Calculations on C on O's site next to Sc on Hf's site in monoclinic HfO2 (P21/c) (charge +1, spin 1, on the O site with 3 Hf at a mean 2.08 Å, about C1 symmetry) with DD-PBE0 on HSE06 geometries (remark: such values missed their lab check; the ground state is unsure; not corrected for spin contamination) yield an electron spin dipole-dipole part of the fine-structure parameter D of 16189 MHz and a magnitude of the zero-field splitting parameter E (spin-spin contribution only) of 167 MHz.

Calculations on a substitutional Li atom in cubic diamond (C) (charge state 0, total spin 3/2, approximate point group C3v) with PBEsol on HSE06 geometries (remark: such values missed their lab check; not corrected for spin contamination) yield an electron spin dipole-dipole part of the fine-structure parameter D of -212 MHz and a magnitude of the zero-field splitting parameter E (spin-spin contribution only) of 0.00 MHz.